DFT results

The point defect Mo_{Ta} (site 1 of 3) in ZrTa6C7 (R-3m, No. 166) (16.7% Mo doping) was studied in PBEsol, where its unit-cell parameter a equals 3.151 angstrom, its c equals 53.92 angstrom, its avg. dopant–NN distance (6 neighbors) equals 2.193 angstrom and its relative variation of the volume per atom equals -1.094 %.

As substituting for S in MgPbSSe (R3m) (1 in 7) was studied in PBE, where its unit-cell parameter a equals 4.046 angstrom, its c equals 20.25 angstrom, its avg. dopant–NN distance (3 neighbors) equals 2.797 angstrom and its relative variation of the volume per atom equals 0.282 %.